Simulation summary

HSE06 ΔSCF on r2SCAN geometries run on amorphous-phase InGaZnO4, Ga atom (neighbours O at 1.82, 1.83, 1.87 and 1.89 Å; nearest metal Ga at 2.97 Å), quenched sample no. 4, free of defects (remark: not checked against measurements; a learned potential made the glass) finished: Ga 2p chemical shift in binding energy, referenced to the average of all Ga sites in the defect-free film = -0.09 eV